Simulation summary

[r2SCAN] YWN3 in R3c: Y-projected mean phonon frequency = 156 cm^-1, W-projected mean phonon frequency = 178 cm^-1, N-projected mean phonon frequency = 514 cm^-1
[r2SCAN] ScNdGe in I4/mmm, #139: Nd-projected mean phonon frequency = 99 cm^-1, Sc-projected mean phonon frequency = 172 cm^-1, Ge-projected mean phonon frequency = 140 cm^-1
[r2SCAN] eta-Fe2C: Fe-projected mean phonon frequency = 226 cm^-1, C-projected mean phonon frequency = 567 cm^-1
[r2SCAN+U] MnGeTeO6 in P-31c, #163: Mn-projected mean phonon frequency = 165 cm^-1, Ge-projected mean phonon frequency = 283 cm^-1, Te-projected mean phonon frequency = 261 cm^-1, O-projected mean phonon frequency = 491 cm^-1
[r2SCAN] HfCa6S8 in Fm-3m, #225: Ca-projected mean phonon frequency = 186 cm^-1, Hf-projected mean phonon frequency = 110 cm^-1, S-projected mean phonon frequency = 228 cm^-1
[r2SCAN] Bi6Sr4O19 in I23, #197: Sr-projected mean phonon frequency = 109 cm^-1, Bi-projected mean phonon frequency = 154 cm^-1, O-projected mean phonon frequency = 395 cm^-1
[r2SCAN] ZnCu2Sr2O2Se2 in I4/mmm, #139: Sr-projected mean phonon frequency = 132 cm^-1, Cu-projected mean phonon frequency = 87 cm^-1, Zn-projected mean phonon frequency = 174 cm^-1, O-projected mean phonon frequency = 342 cm^-1, Se-projected mean phonon frequency = 140 cm^-1
[r2SCAN+rVV10] PtMn2S6 in C2/m, #12: Mn-projected mean phonon frequency = 230 cm^-1, Pt-projected mean phonon frequency = 148 cm^-1, S-projected mean phonon frequency = 270 cm^-1
[r2SCAN] Rb3MgH5 in I4/mcm: Rb-projected mean phonon frequency = 65 cm^-1, Mg-projected mean phonon frequency = 213 cm^-1, H-projected mean phonon frequency = 711 cm^-1
[r2SCAN] Cu2SrO4 in I41/a, #88: Sr-projected mean phonon frequency = 147 cm^-1, Cu-projected mean phonon frequency = 277 cm^-1, O-projected mean phonon frequency = 449 cm^-1
[r2SCAN+U] MnNa2SiO4 in Pc, #7: Na-projected mean phonon frequency = 207 cm^-1, Mn-projected mean phonon frequency = 204 cm^-1, Si-projected mean phonon frequency = 576 cm^-1, O-projected mean phonon frequency = 463 cm^-1
[r2SCAN] Fe2Ta4N in Fd-3m, #227: Ta-projected mean phonon frequency = 145 cm^-1, Fe-projected mean phonon frequency = 227 cm^-1, N-projected mean phonon frequency = 549 cm^-1
[r2SCAN+U+rVV10] CoS2O8 in C2/m, #12: Co-projected mean phonon frequency = 332 cm^-1, S-projected mean phonon frequency = 623 cm^-1, O-projected mean phonon frequency = 513 cm^-1
[r2SCAN] Sn3PtBa in I4mm, #107: Ba-projected mean phonon frequency = 81 cm^-1, Pt-projected mean phonon frequency = 95 cm^-1, Sn-projected mean phonon frequency = 113 cm^-1
[r2SCAN] KZn2BO3Cl2 in R32, #155: K-projected mean phonon frequency = 98 cm^-1, Zn-projected mean phonon frequency = 186 cm^-1, B-projected mean phonon frequency = 907 cm^-1, O-projected mean phonon frequency = 512 cm^-1, Cl-projected mean phonon frequency = 141 cm^-1
[r2SCAN+rVV10] ThPo2Br2 in C2/m, #12: phonon band center = 89 cm^-1, ΘD from the first moment of the phonon DOS = 170 K, widest gap in the phonon density of states = 15 cm^-1, E_ZPE = 16.5 meV per atom, specific heat at constant volume at 298 K = 0.151 J/(g K)
[r2SCAN] Ag6BiF12 in P-1: phonon band center = 177 cm^-1, ΘD from the first moment of the phonon DOS = 339 K, widest gap in the phonon density of states = 34 cm^-1, E_ZPE = 32.9 meV per atom, specific heat at constant volume at 298 K = 0.404 J/(g K)
[r2SCAN+rVV10] spinel MgLu2Se4: Lu-projected mean phonon frequency = 101 cm^-1, Mg-projected mean phonon frequency = 235 cm^-1, Se-projected mean phonon frequency = 144 cm^-1
[r2SCAN+U] FeMnSi2O6 in C2/c, #15: Mn-projected mean phonon frequency = 188 cm^-1, Fe-projected mean phonon frequency = 197 cm^-1, Si-projected mean phonon frequency = 585 cm^-1, O-projected mean phonon frequency = 502 cm^-1
[r2SCAN] SnScF7 in P21/c, #14: Sc-projected mean phonon frequency = 281 cm^-1, Sn-projected mean phonon frequency = 229 cm^-1, F-projected mean phonon frequency = 310 cm^-1
[r2SCAN+rVV10] WCs2S4 in Pnma, #62: Cs-projected mean phonon frequency = 57 cm^-1, W-projected mean phonon frequency = 160 cm^-1, S-projected mean phonon frequency = 228 cm^-1
[r2SCAN+U] KCrF3 in C2/m: K-projected mean phonon frequency = 115 cm^-1, Cr-projected mean phonon frequency = 249 cm^-1, F-projected mean phonon frequency = 240 cm^-1
[r2SCAN] Ti2CaSrGe2O10 in P21, #4: Sr-projected mean phonon frequency = 139 cm^-1, Ca-projected mean phonon frequency = 197 cm^-1, Ti-projected mean phonon frequency = 309 cm^-1, Ge-projected mean phonon frequency = 301 cm^-1, O-projected mean phonon frequency = 447 cm^-1
[r2SCAN] PbAg2GeS4 in Ama2, #40: Ag-projected mean phonon frequency = 68 cm^-1, Pb-projected mean phonon frequency = 50 cm^-1, Ge-projected mean phonon frequency = 206 cm^-1, S-projected mean phonon frequency = 231 cm^-1